Calculated properties

- Ge(111) surface with each topmost Ge atom bonded to one H atom, etch step (*Ge)SiH(OH)2 + HF(g) → *GeH + SiHF(OH)2(g) (HF breaking the last Si-Ge back bond), simulation cell of 1.25 nm²: HSE06-D3(BJ)//r2SCAN+rVV10 with a CCSD(T) cluster correction (remark: not checked against measurements) adsorption energy before reaction (negative if bound) -0.40 eV, reaction energy (from the separated reactants to the separated products) -1.20 eV, reaction energy (from the separated reactants to the adsorbed products, before desorption) -1.40 eV, desorption energy of the gaseous product 0.20 eV
- BP (space group F$\bar{4}$3m), tensile loading in the [111] direction, uniaxial stress state: RPBE (remark: not checked against measurements) engineering tensile strain at the peak stress 15 %
- amorphous In-Ga-Zn-O (In:Ga:Zn = 1:3:2), O atom (bonded to 2 Ga and 1 Zn; 3.01 Å from the defect) at an O vacancy holding one H (charge +1; as H on metal; the missing O was bonded to 1 Ga and 3 Zn; nearest metals Zn at 1.9 Å, Zn at 1.9 Å, Ga at 2.4 Å, Zn at 3.0 Å and Ga at 3.4 Å): HSE06 on r2SCAN geometries (remark: such values missed their lab check; a learned potential made the glass) quadrupole coupling C_Q of ¹⁷O 6.27 MHz
- w-AlN, P substitutional on Al (P$_{Al}$), spin state with total moment 1 μB for defect charge -3 and 0 μB for defect charge -4: HSE06 (remark: one charge is never the lowest (negative U); an unsure charge correction) mass-weighted displacement ΔQ between the charge states (-3/-4) 1.54 amu^½ Å, largest displacement of an atom between the charge states (-3/-4) 0.23 Å
- adsorbate-free W(110), C atom (bonded to 3 H and C; one of 4 alike) of intact adsorbed Hf(NEtMe)4, adsorbate coverage of 0.67 per nm²: r2SCAN ΔSCF on r2SCAN+rVV10 geometries (remark: its lab check passed, but had no case like this; the hole is probably overscreened in this small cell; a charge-transfer final state, so the main line may lie higher) core-level C 1s binding energy (from the Fermi level, calibrated to one measured line) 285.39 eV
- hydroxylated ($\bar{1}$11)-oriented monoclinic HfO$_2$ surface with 2.3 × 10¹⁴ terminal and 2.3 × 10¹⁴ bridging OH per cm², band of the rock of CH2 bonded to Al and C (mixed with the Al-O stretch of OH bonded to Al and Hf; bend of OH bonded to Al and Hf; the higher in wavenumber of 2 such; one mode per cell) at the reacting site after the step O-H* + AlEt3 → O-AlEt2* + C2H6, in-plane cell area of 1.3 nm²: r2SCAN+rVV10 (remark: not checked against measurements; the product may have lower forms) infrared intensity (per cell, field normal to the surface) 45 km/mol
- amorphous In-Ga-Zn oxide (In:Ga:Zn = 4:2:3), In atom (neighbours O at 2.11, 2.13, 2.14, 2.15 and 2.18 Å; nearest metal Zn at 3.11 Å; 7.48 Å from the defect) at an O vacancy holding one H (charge 0; as H on metal; the missing O was bonded to 2 In and 1 Zn; nearest metals Zn at 1.8 Å, In at 1.8 Å, In at 3.3 Å, Ga at 3.5 Å and In at 3.5 Å): r2SCAN (remark: not checked against measurements; a learned potential made the glass; it may ionize in a larger cell; this method's Ga and In couplings were 30 to 70% too small in two measured radicals; the isotropic part lacks core polarization; this form is never the stable one in HSE06) isotropic ¹¹⁵In hyperfine coupling 111 MHz, principal ¹¹⁵In hyperfine value (smallest in size) 108 MHz, principal ¹¹⁵In hyperfine value (middle in size) 109 MHz, principal ¹¹⁵In hyperfine value (largest in size) 116 MHz
- Si(100)-(2×1), with one H on each dimer atom, loss peak (mostly the Si-H stretch of SiH bonded to three Si) in the infrared difference spectrum (after less before, reacting groups only, field normal to the surface, 20 cm-1 line width) of the step Si-H* + MoOCl4 → Si-MoOCl3* + HCl, 1.2 nm² cell: r2SCAN+rVV10 (remark: the product may have lower forms) harmonic wavenumber 2161 cm-1
- wurtzite-phase Al$_{0.86}$Sc$_{0.14}$N (0001) layer between two grounded V-terminated VN (111) contacts, ordered-alloy slab of 8 cation planes, minority cations forming zigzag chains, NaCl-structure VN strained to fit the slab, abrupt single-domain approximation, interface where the polarization points into the slab: r2SCAN+rVV10 (remark: not checked against measurements) areal density of contacts from the film's Sc to the electrode's V 6.6 per nm², shortest length of contacts from the film's Sc to the electrode's V 2.71 Å, mean length of contacts from the film's Sc to the electrode's V 3.03 Å
- V_O + F near the interface of a-ZrO$_2$ on a-Al$_2$O$_3$, a-Al$_2$O$_3$ side of interface 1, d = 0.9 Å: HISS (remark: one site in one model; shallow levels aren't counted) stable charge with the Fermi level at the VBM of amorphous ZrO2 1 e, stable charge with the Fermi level at the CBM of amorphous ZrO2 0.00 e
- the gas-phase ligand exchange BH(CH3)2 + SiH4 → BH2CH3 + SiH3CH3: r2SCAN-D4//ωB97X-D3(BJ) (remark: not checked against measurements) activation enthalpy at 298 K (from separated reactants, singlet path) 83.0 kJ/mol
- (100) ScF$_3$ at the fivefold site, ligand transfer F* + SiCl4 → Cl* + SiFCl3, which hands Cl to a top Sc atom (originally bonded to 5 F), surface area of 1.62 nm² per cell: rev-vdW-DF2//r2SCAN+rVV10 (remark: not checked against measurements) energy of the most strongly bound state found (relative to the separated reactants) -1.04 eV, reaction energy (from the most strongly bound state found to the separated products) 0.69 eV
- Nb$_2$N (space group P$\bar{3}$1m), In substitutional on Nb (In$_{Nb}$): optB86b-vdW on r2SCAN geometries (remark: not checked against measurements) solution energy (against bulk In and bulk Nb) 3.01 eV
- MgO (space group Fm$\bar{3}$m), Ga–Ga complex (Ga$_{Mg}$–Ga$_{Mg}$), charge -1, spin 1/2, about C2h symmetry, nucleus: O with 5 Mg at 2.01 to 2.15 Å and 1 Ga at 2.23 Å, 2.23 Å from the atom with the most spin, mean of 4 alike: HSE06 (remark: this charge is never the stable one) principal ¹⁷O hyperfine value (smallest in size) -45.7 MHz, principal ¹⁷O hyperfine value (middle in size) -46.0 MHz, principal ¹⁷O hyperfine value (largest in size) -68.4 MHz, core-polarization part of the isotropic ¹⁷O hyperfine coupling 5.21 MHz
- (01$\bar{1}$2) GaF$_3$ at the fivefold site, ligand transfer F* + HCOOH → HCOO* + HF, which hands HCOO to a top Ga atom (originally bonded to 5 F), surface area of 2.01 nm² per cell: ωB97M-V//r2SCAN+rVV10 (remark: r2SCAN+rVV10 missed its lab check on barriers; a lower path may exist) activation barrier (from the adsorbed state) 1.33 eV, transition-state energy (relative to the separated reactants) -0.57 eV, reverse barrier (from the adsorbed products) 1.90 eV, overall barrier (largest rise from any state to a later one, desorption included) 1.33 eV
- aqueous-phase Si–Cl bond breaking by F⁻ attack on a SiH(SiH$_3$)$_2$–Cl cluster representing silicon after halogen etching, 1 M etchant, 3 more waters treated explicitly, associative channel: ωB97M-V/SMD//B3LYP-D4 (remark: this method missed its lab check; no saddle was found, so a constrained structure stands in for it) electronic energy of the second transition state relative to the separated reactants (Si-Cl breaks) -98.3 kJ/mol
- amorphous In-Ga-Zn-O (In:Ga:Zn = 1:4:1), O atom (bonded to 1 In, 1 Ga and 1 Zn; 2.74 Å from the defect) at interstitial H (charge -1; as H on metal; nearest metals Zn at 1.7 Å, Zn at 1.7 Å, Ga at 2.6 Å, Ga at 3.1 Å and In at 3.3 Å): r2SCAN (remark: such values missed their lab check; a learned potential made the glass; usually not the lowest form at this charge) quadrupole coupling C_Q of ¹⁷O 5.35 MHz, field-gradient asymmetry η 0.74
- Ta$_2$O$_5$ in the amorphous state, one Kr atom, lowest-energy site in one cell, centered 3.22 Å from the nearest atom of the pristine glass, shortest contact Kr–O 3.25 Å: r2SCAN on r2SCAN+rVV10 geometries (remark: not checked against measurements; a learned potential made the glass) solution energy (from the free gas, negative if bound) -0.01 eV
- amorphous In-Ga-Zn-O (In:Ga:Zn = 2:3:1), O atom (bonded to 2 Ga and 1 Zn at 1.80 to 2.37 Å), melt-quench model no. 3, without defects: r2SCAN (remark: such values missed their lab check; a learned potential made the glass; the sign means little, as η is near 1) quadrupole coupling C_Q of ¹⁷O -3.56 MHz, field-gradient asymmetry η 0.91
- Mg3CdTe4 (space group P-43m), Ge on Te's site, an ordered alloy, with the pure elements as reservoirs: HSE06 (remark: not checked against measurements) formation energy with Fermi level in mid gap 3.87 eV, most stable charge with Fermi level in mid gap 0.00 e, formation energy with Fermi level at valence band top (charge +4) 1.56 eV, formation energy with Fermi level at valence band top (charge +2) 2.22 eV, formation energy with Fermi level at valence band top (charge 0) 3.87 eV, formation energy with Fermi level at valence band top (charge -1) 5.34 eV
- HfOF$_2$ (amorphous), reaction Hf* + 4 F* + 3 C2H6(g) → Hf vacancy + HfF(C2H5)3(g) + 3 HF(g) at a top Hf atom (originally bonded to 6 F), surface area of 1.39 nm² per cell: r2SCAN+rVV10 (remark: this method missed its lab check on which materials etch; one site of one small amorphous model) overall reaction energy per atom removed 10.42 eV
- MgZnO$_2$(Pmc21):In_Zn 6.25%, 1.3×10²¹ cm⁻³, ordered alloy supercell, periodic charge-neutral doping, pristine r2SCAN lattice constants, SOC not included: LAK on r2SCAN geometries (remark: the same calculation in HSE06 missed its lab check) optical effective mass along a (undoped host with as many electrons in rigid bands) 0.496 m_e, optical effective mass along b (undoped host with as many electrons in rigid bands) 0.514 m_e, optical effective mass along c (undoped host with as many electrons in rigid bands) 0.505 m_e
- the aqueous cleavage of the B-O bond of B(OH)2-OSi(OH)3 (a cluster model of borosilicate glass) by HF, 2 further explicit waters, etchant at 1 mol/L, associative path: PBE0-D3(BJ)/SMD//B3LYP-D4 (remark: this method missed its lab check) Gibbs energy of the reactant complex relative to the separated reactants (25 °C) 14.6 kJ/mol, Gibbs energy of the first transition state relative to the separated reactants (B-F forms and H transfer, 25 °C) 57.6 kJ/mol, Gibbs energy of the first intermediate relative to the separated reactants (adduct, 25 °C) 24.5 kJ/mol, Gibbs energy of the second intermediate relative to the separated reactants (adduct, 25 °C) 34.8 kJ/mol, Gibbs energy of the third transition state relative to the separated reactants (B-O breaks, 25 °C) 46.6 kJ/mol, Gibbs energy of the product complex relative to the separated reactants (25 °C) 9.9 kJ/mol
- amorphous In-Ga-Zn-O (In:Ga:Zn = 10:1:1), In atom (bonded to 6 O; 3.59 Å from the defect) at an O vacancy holding two H (charge 0; as two H on metals; the missing O was bonded to 2 In and 1 Ga; nearest metals In at 1.8 Å, In at 2.1 Å, Ga at 2.9 Å, In at 3.2 Å and In at 3.5 Å): LAK on r2SCAN geometries (remark: such values missed their lab check, which had only other elements; a learned potential made the glass) quadrupole coupling C_Q of ¹¹⁵In 148 MHz